First-principles data

r2SCAN+rVV10 gives the V_Te⁰ defect in KYZnTe3 (space group Cmcm, orthorhombic) (tellurium chemical potential at its upper limit) a defect formation energy of 2.83 eV.
DFT (r2SCAN) gives the V_Ga⁰ defect in Rh2HfGa (space group I4/mmm, tetragonal) (gallium chemical potential at its upper limit) a defect formation energy of 2.68 eV.